Computed values

formula; space group; method; remark; configurational energy (I4̄2m ordering taken as zero) [meV/atom]
AgCd₂AlS₄; Aem2, #39; HSE06; -; 42.34
Cu₂ZnZrSe₄; Aem2, #39; PBEsol; -; 56.58
BeCu₂SiSe₄; Pmm2, #25; LDA; doubtful: it includes the strain energy of another functional's geometry; 33.35
Cu₂InGaTe₄; Amm2, #38; PBEsol+D3(BJ); doubtful: it includes the strain energy of another functional's geometry; 8.416
Rb2CsNbO4; I-4; MACE-MPA-0 (machine-learned potential); -; 14.74
In₃AlSb₄; Pc, #7; PET-OMat-S (machine-learned potential); -; 2.995
In₄PAsSb₂; C2, #5; r2SCAN; -; -19.61
Li₂HgBr₄; Ama2, #40; HSE06; -; 16.38